Simulation summary

## MgAu, (110) slab, ~9 Å thick, outermost Mg replaced by Y
PBE results
density of states within about 0.2 eV of the Fermi level: 0.558 states/eV per atom

## CoNi2, (0001) film, about 12 Å thick ({111} on the underlying cubic axes), with Pt for the outermost Ni
r2SCAN results
density of states within about 0.2 eV of the Fermi level: 0.977 states/eV per atom
spin polarisation near the Fermi level: -70.50 %
largest spin moment on one atom: 1.966 μB

## Cu (Fm-3m)
WC results
density of states within about 0.2 eV of the Fermi level: 0.300 states/eV per atom
mean Fermi velocity: 10.85 10⁵ m/s

## tetragonal CuVOTe (P4/nmm, #129), (100) surface, film thickness 7.2 Å
PBEsol results
density of states within about 0.2 eV of the Fermi level: 0.583 states/eV per atom
spin polarisation near the Fermi level: 48.31 %
largest spin moment on one atom: 1.336 μB

## monoclinic ordered Ga0.2Al0.8 (C2/m, #12), (001) surface, film thickness 12.1 Å
PBEsol results
density of states within about 0.2 eV of the Fermi level: 0.334 states/eV per atom

## tetragonal SrAuSi3 (I4mm, #107)
PBEsol results
density of states within about 0.2 eV of the Fermi level: 0.248 states/eV per atom

## pyrite iridium dioxide, (110) surface, film thickness 8.6 Å
r2SCAN results
density of states within about 0.2 eV of the Fermi level: 0.648 states/eV per atom

## Ni2Cu3 (Immm), (001) surface, 6.3 Å film
PBE results
density of states within about 0.2 eV of the Fermi level: 1.200 states/eV per atom
largest spin moment on one atom: 0.339 μB